DFT results

## Ga2Sb4N3P3 (P3m1)
PET-MAD-S 1.6 (machine-learned potential) results
lowest optical phonon frequency at Γ (imaginary shown as negative): 15.89 1/cm

## Mg2Y3 (P4/mmm), at 1.5 GPa
r²SCAN results
dilatation ΔV/V: -3.298 %